Calculated properties

Cu (Fm-3m), (111) biaxial tension, equal in-plane strains, zero out-of-plane normal stress / r2SCAN (remark: past the first instability in r2SCAN) / Cu–Cu distance for the most elongated neighbor pair under 12% biaxial strain: 2.830 Å / Cu–Cu distance for the most elongated neighbor pair under 14% biaxial strain: 2.880 Å / Cu–Cu distance for the most elongated neighbor pair under 16% biaxial strain: 2.931 Å / Cu–Cu distance for the most elongated neighbor pair under 18% biaxial strain: 2.982 Å